Simulation summary

Within hybrid DFT (HSE06), HgZn4SSe4 in I-4m2 is found to have a computed smallest direct gap of 1.770 eV.

C6H2Br2N2O in P212121 (under an applied pressure of 1 GPa) was studied in HSE06+D3, where its computed smallest direct gap equals 2.907 eV.

Pb2BeSTe2 in I4/mmm (under an applied pressure of 4.5 GPa) was studied in hybrid DFT (HSE06), where its computed smallest direct gap equals 1.706 eV.

Sn2VReS8 in Imm2 was studied in HSE06+D3(BJ) (remark: doubtful), where its computed smallest direct gap equals 0.733 eV.